First-principles data

Fe2P-type Ni2P | r2SCAN | mass that the first step takes up as S 21.6 %
NiPdP (P-62m) | r2SCAN | mass that the first step takes up as S 4.1 %
Co2SbTe (P-6m2) | r2SCAN | mass that the first step takes up as S 8.7 %
HfFe2Pd5 (I4/mmm, #139) | r2SCAN | mass that the first step takes up as S 5.5 %